LAK on r²SCAN geometries gives an H atom (neighbours Zn at 1.75 Å (which has 3 O), In at 2.10 Å (5 O); nearest O at 2.62 and 2.79 Å) at interstitial H (charge -1; as H on metal; nearest metals Zn at 1.7 Å, In at 2.1 Å, Zn at 2.9 Å, Ga at 3.0 Å and In at 3.2 Å) in amorphous-phase InGaZnO₄ (remark: such values missed their lab check, which had only other elements; a learned potential made the glass; usually not the lowest form at this charge; includes a lasting rearrangement of the glass; the sign means little, as η is near 1) a C_Q (e²qQ/h) of ²H of 0.029 MHz and an EFG asymmetry parameter η of 0.92.